| Formula | Symmetry | System | Functional | Result |
|---|---|---|---|---|
| LaScRhSi2 | I-4m2, #119 | - | r2SCAN | heat of formation -0.97 eV/atom |
| Zn3CdO2S2 | C2 | +3% biaxial strain in the (001) plane | PBEsol | strain energy E_s 9.583 meV atom⁻¹; mean in-plane stress σ_∥ (positive = tensile) 3.155 GPa |
| LaNiCuGa | R3m, #160 | - | r2SCAN | heat of formation -0.43 eV/atom |
| Cd9Li | P4/mmm | on the lattice of Ag9Li | r2SCAN | electronic density of states near the Fermi level (within about 0.2 eV) 0.285 states/eV per atom |